Task: estimate the DFT-PBEsol result for the P-substituted Σ5 (210)[001] STGB (Ni site) of CsCl-type NiAl (1.36 solute atoms per nm²) (remark: not checked against measurements).
Answer: segregation energy from the same sort of site in bulk NiAl (negative if bound) (most stable site) -1.38 eV